Simulation summary

crystal	space group	case	method	result
Mg3Y3RhPd2	P-62m	(10-10) surface, 19.0 Å film	HSE	electron work function 3.03 eV
MoNbSi	No. 62	neutral niobium vacancy defect (VNb), simulation box of 24 atoms	mBEEF	N(E) within ~0.4 eV of EF 0.576 states/eV per atom
SrHfB2C2	P-3m1	-	PET-MAD-S 1.6 (machine-learned potential)	lowest optical-branch frequency at the BZ center (negative for an imaginary mode) 124.3 1/cm
In₂AuYb	No. 63	-	GGA-PBEsol	bulk modulus B 72 GPa